{"formula": "rutile SnO2", "sg": "P42/mnm", "case": "In on Sn's site, charge 0, spin 1/2, about Cs symmetry", "xc": "DD-PBE0 on HSE06 geometries", "net spin on all the In atoms [electrons]": 0.00, "net spin on all the O atoms [electrons]": 1.02, "net spin on all the Sn atoms [electrons]": -0.01}